When C4MoTi6Zr (R3m) is calculated with SevenNet-l3i5 (machine-learned potential), the formation energy is -0.6 eV/atom.